Relaxed structures from a DFT study of CH3NHCH adsorbed on Co/Si-terminated CoSi2(110)

They can include metastable forms and reference structures, such as a clean host or a free molecule. Learned potentials proposed many of the starting structures, and made any amorphous part.

A slab (C2Co30H5NSi60), relaxed in rev-vdW-DF2 with the first 54 atoms held:
98
Lattice="11.3475 0 0 -3.7825 10.6985 0 0 0 25" pbc="T T F"
Co 0 0 6
Si 6.935 0.446 6
Si 9.456 1.337 6
Co 5.043 1.783 6
Si 0.63 2.229 6
Si 3.152 3.12 6
Co -1.261 3.566 6
Si 5.674 4.012 6
Si 8.195 4.904 6
Co 3.783 5.349 6
Si -0.63 5.795 6
Si 1.891 6.687 6
Co -2.522 7.132 6
Si 4.413 7.578 6
Si 6.935 8.47 6
Co 2.522 8.915 6
Si -1.891 9.361 6
Si 0.63 10.253 6
Si 1.261 0.446 7.891
Co 8.195 0.892 7.891
Si 3.783 1.337 7.891
Si 6.304 2.229 7.891
Co 1.891 2.675 7.891
Si 8.826 3.12 7.891
Si 0 4.012 7.891
Co 6.935 4.458 7.891
Si 2.522 4.904 7.891
Si 5.043 5.795 7.891
Co 0.63 6.241 7.891
Si 7.565 6.687 7.891
Si -1.261 7.578 7.891
Co 5.674 8.024 7.891
Si 1.261 8.47 7.891
Si 3.782 9.361 7.891
Co -0.63 9.807 7.891
Si 6.304 10.253 7.891
Co 0 0 9.783
Si 6.935 0.446 9.783
Si 9.456 1.337 9.783
Co 5.043 1.783 9.783
Si 0.63 2.229 9.783
Si 3.152 3.12 9.783
Co -1.261 3.566 9.783
Si 5.674 4.012 9.783
Si 8.195 4.904 9.783
Co 3.783 5.349 9.783
Si -0.63 5.795 9.783
Si 1.891 6.687 9.783
Co -2.522 7.132 9.783
Si 4.413 7.578 9.783
Si 6.935 8.47 9.783
Co 2.522 8.915 9.783
Si -1.891 9.361 9.783
Si 0.63 10.253 9.783
Co 8.205 0.883 11.604
Co 6.943 4.45 11.622
Co 5.631 8.038 11.612
Co -0.622 9.797 11.611
Si 1.251 0.412 11.703
Si 3.802 1.336 11.685
Si 6.308 2.211 11.693
Co 1.885 2.655 11.674
Si 8.834 3.108 11.69
Si -0.005 4.014 11.685
Si 2.532 4.872 11.66
Si 5.05 5.795 11.668
Si 7.54 6.702 11.685
Si -1.293 7.594 11.702
Si 1.296 8.496 11.737
Si 6.313 10.249 11.701
Co 0.655 6.268 11.751
Si 3.724 9.378 11.764
Si 0.567 2.193 13.496
Si 3.228 3.131 13.509
Si 5.694 3.997 13.528
Co 3.806 5.349 13.517
Si -0.764 5.766 13.456
Si 4.443 7.584 13.536
Si 0.487 10.308 13.531
Si 7.071 0.531 13.588
Si 9.418 1.298 13.584
Co 5.083 1.743 13.578
Co 10.064 3.551 13.555
Si 8.143 4.908 13.556
Si 1.943 6.631 13.61
Co 8.757 7.17 13.561
Si 6.799 8.436 13.586
Si -1.838 9.389 13.574
Co 7.562 10.649 13.572
Co 2.473 9.064 13.734
C 1.458 7.842 14.947
H 0.422 8.052 15.238
N 2.437 8.491 15.712
H 3.295 7.953 15.881
H 1.237 10.02 16.496
C 2.057 9.368 16.825
H 2.919 9.99 17.097
H 1.733 8.775 17.694

A slab (C2Co30H5NSi60), relaxed in rev-vdW-DF2 with the first 54 atoms held:
98
Lattice="11.3475 0 0 -3.7825 10.6985 0 0 0 25" pbc="T T F"
Co 0 0 6
Si 6.935 0.446 6
Si 9.456 1.337 6
Co 5.043 1.783 6
Si 0.63 2.229 6
Si 3.152 3.12 6
Co -1.261 3.566 6
Si 5.674 4.012 6
Si 8.195 4.904 6
Co 3.783 5.349 6
Si -0.63 5.795 6
Si 1.891 6.687 6
Co -2.522 7.132 6
Si 4.413 7.578 6
Si 6.935 8.47 6
Co 2.522 8.915 6
Si -1.891 9.361 6
Si 0.63 10.253 6
Si 1.261 0.446 7.891
Co 8.195 0.892 7.891
Si 3.783 1.337 7.891
Si 6.304 2.229 7.891
Co 1.891 2.675 7.891
Si 8.826 3.12 7.891
Si 0 4.012 7.891
Co 6.935 4.458 7.891
Si 2.522 4.904 7.891
Si 5.043 5.795 7.891
Co 0.63 6.241 7.891
Si 7.565 6.687 7.891
Si -1.261 7.578 7.891
Co 5.674 8.024 7.891
Si 1.261 8.47 7.891
Si 3.782 9.361 7.891
Co -0.63 9.807 7.891
Si 6.304 10.253 7.891
Co 0 0 9.783
Si 6.935 0.446 9.783
Si 9.456 1.337 9.783
Co 5.043 1.783 9.783
Si 0.63 2.229 9.783
Si 3.152 3.12 9.783
Co -1.261 3.566 9.783
Si 5.674 4.012 9.783
Si 8.195 4.904 9.783
Co 3.783 5.349 9.783
Si -0.63 5.795 9.783
Si 1.891 6.687 9.783
Co -2.522 7.132 9.783
Si 4.413 7.578 9.783
Si 6.935 8.47 9.783
Co 2.522 8.915 9.783
Si -1.891 9.361 9.783
Si 0.63 10.253 9.783
Co 8.15 0.907 11.606
Co 1.908 2.663 11.616
Co 6.941 4.446 11.608
Co 5.686 8.02 11.621
Si 1.23 0.462 11.702
Si 3.823 1.358 11.741
Si 8.834 3.115 11.702
Si -0.007 3.975 11.702
Si 2.542 4.905 11.684
Si 5.048 5.78 11.693
Co 0.621 6.219 11.675
Si 7.571 6.672 11.688
Si -1.268 7.578 11.686
Si 1.267 8.437 11.657
Si 3.79 9.362 11.665
Si 6.276 10.273 11.685
Si 6.244 2.245 11.762
Co -0.606 9.831 11.757
Si 6.951 0.461 13.525
Si 3.023 3.192 13.527
Si -0.702 5.751 13.494
Si 1.964 6.699 13.505
Si 4.435 7.571 13.527
Co 2.546 8.911 13.509
Si -2.034 9.329 13.453
Co 11.274 0.047 13.559
Si 9.302 1.295 13.594
Si 0.69 2.262 13.57
Co 10.084 3.505 13.572
Si 5.798 4.087 13.591
Si 8.156 4.858 13.585
Co 3.822 5.323 13.578
Co 8.797 7.114 13.554
Si 6.881 8.48 13.558
Si 0.686 10.188 13.633
Co 5.004 1.905 13.74
C 3.903 0.725 14.915
H 2.835 0.93 15.062
N 4.786 1.457 15.741
H 2.424 10.638 16.108
H 4.318 2.231 16.224
C 5.777 0.809 16.62
H 6.577 1.523 16.851
H 5.286 0.473 17.547

A slab (C2Co30H5NSi60), relaxed in rev-vdW-DF2 with the first 54 atoms held:
98
Lattice="11.3475 0 0 -3.7825 10.6985 0 0 0 25" pbc="T T F"
Co 0 0 6
Si 6.935 0.446 6
Si 9.456 1.337 6
Co 5.043 1.783 6
Si 0.63 2.229 6
Si 3.152 3.12 6
Co -1.261 3.566 6
Si 5.674 4.012 6
Si 8.195 4.904 6
Co 3.783 5.349 6
Si -0.63 5.795 6
Si 1.891 6.687 6
Co -2.522 7.132 6
Si 4.413 7.578 6
Si 6.935 8.47 6
Co 2.522 8.915 6
Si -1.891 9.361 6
Si 0.63 10.253 6
Si 1.261 0.446 7.891
Co 8.195 0.892 7.891
Si 3.783 1.337 7.891
Si 6.304 2.229 7.891
Co 1.891 2.675 7.891
Si 8.826 3.12 7.891
Si 0 4.012 7.891
Co 6.935 4.458 7.891
Si 2.522 4.904 7.891
Si 5.043 5.795 7.891
Co 0.63 6.241 7.891
Si 7.565 6.687 7.891
Si -1.261 7.578 7.891
Co 5.674 8.024 7.891
Si 1.261 8.47 7.891
Si 3.782 9.361 7.891
Co -0.63 9.807 7.891
Si 6.304 10.253 7.891
Co 0 0 9.783
Si 6.935 0.446 9.783
Si 9.456 1.337 9.783
Co 5.043 1.783 9.783
Si 0.63 2.229 9.783
Si 3.152 3.12 9.783
Co -1.261 3.566 9.783
Si 5.674 4.012 9.783
Si 8.195 4.904 9.783
Co 3.783 5.349 9.783
Si -0.63 5.795 9.783
Si 1.891 6.687 9.783
Co -2.522 7.132 9.783
Si 4.413 7.578 9.783
Si 6.935 8.47 9.783
Co 2.522 8.915 9.783
Si -1.891 9.361 9.783
Si 0.63 10.253 9.783
Co 8.198 0.876 11.619
Si 6.357 2.262 11.615
Co 6.94 4.496 11.6
Co 5.671 8.013 11.617
Si 1.244 0.423 11.687
Si 3.843 1.36 11.726
Co 1.893 2.657 11.739
Si 8.812 3.119 11.677
Si -0.021 4.016 11.679
Si 2.521 4.907 11.675
Si 5.025 5.782 11.701
Co 0.62 6.231 11.667
Si 7.573 6.704 11.699
Si -1.271 7.591 11.694
Si 1.274 8.445 11.673
Si 3.78 9.351 11.689
Co -0.591 9.842 11.743
Si 6.301 10.241 11.689
Si 0.42 2.186 13.389
Co 5.227 1.869 13.541
Co 10.018 3.573 13.543
Si -0.683 5.785 13.499
Si 1.936 6.671 13.543
Si 4.409 7.551 13.518
Co 2.52 8.897 13.537
Si -1.968 9.339 13.491
Si 6.996 0.392 13.572
Si 9.367 1.306 13.579
Si 3.203 3.07 13.563
Si 5.748 4.046 13.564
Si 8.118 4.902 13.555
Co 3.774 5.291 13.57
Co 8.8 7.136 13.576
Si 6.855 8.433 13.551
Co 7.524 10.671 13.577
Si 0.65 10.22 13.67
H 2.114 1.145 14.847
C 4.199 0.923 14.922
N 2.96 1.721 15.075
H 4.72 0.797 15.881
C 2.777 2.319 16.416
H 1.844 2.899 16.421
H 3.622 2.99 16.62
H 2.732 1.528 17.179

A slab (C2Co30H5NSi60), relaxed in rev-vdW-DF2 with the first 54 atoms held:
98
Lattice="11.3475 0 0 -3.7825 10.6985 0 0 0 25" pbc="T T F"
Co 0 0 6
Si 6.935 0.446 6
Si 9.456 1.337 6
Co 5.043 1.783 6
Si 0.63 2.229 6
Si 3.152 3.12 6
Co -1.261 3.566 6
Si 5.674 4.012 6
Si 8.195 4.904 6
Co 3.783 5.349 6
Si -0.63 5.795 6
Si 1.891 6.687 6
Co -2.522 7.132 6
Si 4.413 7.578 6
Si 6.935 8.47 6
Co 2.522 8.915 6
Si -1.891 9.361 6
Si 0.63 10.253 6
Si 1.261 0.446 7.891
Co 8.195 0.892 7.891
Si 3.783 1.337 7.891
Si 6.304 2.229 7.891
Co 1.891 2.675 7.891
Si 8.826 3.12 7.891
Si 0 4.012 7.891
Co 6.935 4.458 7.891
Si 2.522 4.904 7.891
Si 5.043 5.795 7.891
Co 0.63 6.241 7.891
Si 7.565 6.687 7.891
Si -1.261 7.578 7.891
Co 5.674 8.024 7.891
Si 1.261 8.47 7.891
Si 3.782 9.361 7.891
Co -0.63 9.807 7.891
Si 6.304 10.253 7.891
Co 0 0 9.783
Si 6.935 0.446 9.783
Si 9.456 1.337 9.783
Co 5.043 1.783 9.783
Si 0.63 2.229 9.783
Si 3.152 3.12 9.783
Co -1.261 3.566 9.783
Si 5.674 4.012 9.783
Si 8.195 4.904 9.783
Co 3.783 5.349 9.783
Si -0.63 5.795 9.783
Si 1.891 6.687 9.783
Co -2.522 7.132 9.783
Si 4.413 7.578 9.783
Si 6.935 8.47 9.783
Co 2.522 8.915 9.783
Si -1.891 9.361 9.783
Si 0.63 10.253 9.783
Co 6.933 4.465 11.617
Co 0.629 6.245 11.638
Co 5.681 8.016 11.614
Si 1.261 0.444 11.681
Co 8.191 0.879 11.669
Si 3.776 1.336 11.674
Si 6.305 2.238 11.704
Co 1.878 2.681 11.662
Si 8.822 3.119 11.705
Si -0.01 4.021 11.679
Si 2.531 4.915 11.692
Si 5.035 5.792 11.701
Si 7.576 6.689 11.703
Si -1.274 7.572 11.694
Si 1.268 8.469 11.683
Si 3.789 9.351 11.703
Co -0.619 9.805 11.666
Si 6.31 10.248 11.708
Si 9.465 1.365 13.546
Co 4.994 1.812 13.525
Si 0.581 2.219 13.534
Si 3.158 3.155 13.508
Co -1.244 3.62 13.54
Si 5.709 4.031 13.549
Si -0.623 5.826 13.54
Si 1.87 6.652 13.54
Si 4.471 7.598 13.544
Si 6.894 8.449 13.546
Co 2.512 8.849 13.538
Si -1.887 9.342 13.521
Si 6.892 0.434 13.55
Si 8.147 4.884 13.55
Co 3.782 5.365 13.578
Co 8.82 7.129 13.579
Si 0.674 10.264 13.563
Co -3.739 10.676 13.55
C 8.092 0.836 15.004
H 4.756 10.632 15.456
H 7.206 2.571 15.593
N 7.719 1.767 15.973
H 9.579 2.626 16.554
C 8.691 2.122 16.992
H 9.033 1.213 17.506
H 8.227 2.794 17.726

A slab (C2Co30H5NSi60), relaxed in rev-vdW-DF2 with the first 54 atoms held:
98
Lattice="11.3475 0 0 -3.7825 10.6985 0 0 0 25" pbc="T T F"
Co 0 0 6
Si 6.935 0.446 6
Si 9.456 1.337 6
Co 5.043 1.783 6
Si 0.63 2.229 6
Si 3.152 3.12 6
Co -1.261 3.566 6
Si 5.674 4.012 6
Si 8.195 4.904 6
Co 3.783 5.349 6
Si -0.63 5.795 6
Si 1.891 6.687 6
Co -2.522 7.132 6
Si 4.413 7.578 6
Si 6.935 8.47 6
Co 2.522 8.915 6
Si -1.891 9.361 6
Si 0.63 10.253 6
Si 1.261 0.446 7.891
Co 8.195 0.892 7.891
Si 3.783 1.337 7.891
Si 6.304 2.229 7.891
Co 1.891 2.675 7.891
Si 8.826 3.12 7.891
Si 0 4.012 7.891
Co 6.935 4.458 7.891
Si 2.522 4.904 7.891
Si 5.043 5.795 7.891
Co 0.63 6.241 7.891
Si 7.565 6.687 7.891
Si -1.261 7.578 7.891
Co 5.674 8.024 7.891
Si 1.261 8.47 7.891
Si 3.782 9.361 7.891
Co -0.63 9.807 7.891
Si 6.304 10.253 7.891
Co 0 0 9.783
Si 6.935 0.446 9.783
Si 9.456 1.337 9.783
Co 5.043 1.783 9.783
Si 0.63 2.229 9.783
Si 3.152 3.12 9.783
Co -1.261 3.566 9.783
Si 5.674 4.012 9.783
Si 8.195 4.904 9.783
Co 3.783 5.349 9.783
Si -0.63 5.795 9.783
Si 1.891 6.687 9.783
Co -2.522 7.132 9.783
Si 4.413 7.578 9.783
Si 6.935 8.47 9.783
Co 2.522 8.915 9.783
Si -1.891 9.361 9.783
Si 0.63 10.253 9.783
Co 8.203 0.892 11.614
Co 6.915 4.468 11.616
Co 5.674 8.016 11.604
Si 1.245 0.462 11.691
Si 3.79 1.342 11.686
Si 6.302 2.225 11.68
Co 1.9 2.698 11.668
Si 8.816 3.13 11.695
Si -0.019 4.001 11.699
Si 2.569 4.922 11.737
Si 5.019 5.789 11.734
Co 0.645 6.231 11.689
Si 7.565 6.687 11.705
Si -1.271 7.564 11.697
Si 1.269 8.471 11.685
Si 3.78 9.367 11.679
Co -0.642 9.804 11.678
Si 6.309 10.243 11.695
Si 6.971 0.468 13.543
Si 0.597 2.222 13.526
Si 3.171 3.121 13.53
Si -0.689 5.778 13.503
Si 1.959 6.686 13.528
Si 4.465 7.655 13.518
Co 2.533 8.918 13.548
Si -1.969 9.331 13.49
Si 0.69 10.279 13.498
Co 11.326 0.001 13.559
Si 9.391 1.315 13.557
Co 5.051 1.797 13.551
Co 10.061 3.558 13.566
Si 5.769 3.993 13.575
Si 8.117 4.86 13.593
Co 8.799 7.112 13.574
Si 6.856 8.447 13.591
Co 3.846 5.374 13.734
C 4.501 5.174 15.502
H 5.403 6.94 15.848
H 4.332 4.228 16.046
N 5.151 6.035 16.267
H 6.807 5.713 17.528
C 5.707 5.762 17.584
H 5.324 4.8 17.945
H 5.423 6.556 18.289
